DFT results

[r2SCAN+D3(BJ)] Zr₂TaSe₅Te (space group P1), neutral Ta vacancy, supercell size: 36 atoms: average outward breathing displacement of the defect's nearest neighbours = 0.095 Å, maximum host-atom displacement = 0.157 Å
[r2SCAN] ZrTi₃C₂Se₂ (space group P3m1), neutral Se-on-Ti antisite defect (site 1 of 3), supercell size: 32 atoms: average outward breathing displacement of the defect's nearest neighbours = 0.146 Å, maximum host-atom displacement = 0.168 Å
[r2SCAN] MgRuNiGa (space group F-43m), neutral Ni vacancy, 32-atom cell: average outward breathing displacement of the defect's nearest neighbours = -0.045 Å, maximum host-atom displacement = 0.103 Å
[r2SCAN] Ba₂SrNBi (space group P4/mmm), neutral Sr-on-Ba antisite defect, supercell size: 30 atoms: average outward breathing displacement of the defect's nearest neighbours = -0.083 Å, maximum host-atom displacement = 0.083 Å
[r2SCAN] Y₃TiGa₁₂ (space group P4/mmm), neutral Ti-on-Y antisite defect (site 1 of 2), supercell size: 32 atoms: average outward breathing displacement of the defect's nearest neighbours = -0.092 Å, maximum host-atom displacement = 0.141 Å
[r2SCAN] AgZn7Ga4 (space group P-3m1), neutral Ga vacancy (site 2 of 2), 48-atom cell: average outward breathing displacement of the defect's nearest neighbours = -0.046 Å, maximum host-atom displacement = 0.101 Å
[r2SCAN] Hf₂TiInN (space group P4/mmm), neutral Ti-on-In antisite defect, supercell size: 30 atoms: average outward breathing displacement of the defect's nearest neighbours = -0.046 Å, maximum host-atom displacement = 0.073 Å
[r2SCAN] La₂Pd₂In (space group P4/mbm), neutral Pd-on-In antisite defect, supercell size: 30 atoms: average outward breathing displacement of the defect's nearest neighbours = 0.095 Å, maximum host-atom displacement = 0.185 Å
[r2SCAN] ScHfIrRh (space group F4̄3m), neutral Hf-on-Rh antisite defect, supercell size: 32 atoms: average outward breathing displacement of the defect's nearest neighbours = 0.058 Å, maximum host-atom displacement = 0.059 Å
[r2SCAN] PdAg₃ (space group Pmmn), neutral Ag vacancy (site 1 of 2), supercell size: 32 atoms: average outward breathing displacement of the defect's nearest neighbours = -0.041 Å, maximum host-atom displacement = 0.108 Å
[r2SCAN] La2CuIn7 (space group P4mm), neutral In vacancy (site 2 of 5), 30-atom cell: average outward breathing displacement of the defect's nearest neighbours = -0.567 Å, maximum host-atom displacement = 2.097 Å
[r2SCAN] MgHfRh₄Zn₂ (space group P4/mmm), neutral Rh-on-Mg antisite defect, supercell size: 32 atoms: average outward breathing displacement of the defect's nearest neighbours = -0.018 Å, maximum host-atom displacement = 0.019 Å
[HSE06] CaB2O4 (space group P1), neutral B vacancy (3-fold site), 28-atom cell: average outward breathing displacement of the defect's nearest neighbours = -0.141 Å, maximum host-atom displacement = 0.974 Å
[r2SCAN] RbMnO6I (space group P312), neutral O vacancy, 27-atom cell: average outward breathing displacement of the defect's nearest neighbours = 0.038 Å, maximum host-atom displacement = 0.268 Å
[r2SCAN] Rb₃AuI₂ (space group I4/mmm), neutral Rb vacancy (next to 4 Au and 2 I), supercell size: 30 atoms: average outward breathing displacement of the defect's nearest neighbours = 0.612 Å, maximum host-atom displacement = 1.257 Å
[r2SCAN] Cd₄Hg₃Te₇ (space group P1), neutral Cd-on-Hg antisite defect (site 3 of 3), supercell size: 28 atoms: average outward breathing displacement of the defect's nearest neighbours = -0.007 Å, maximum host-atom displacement = 0.013 Å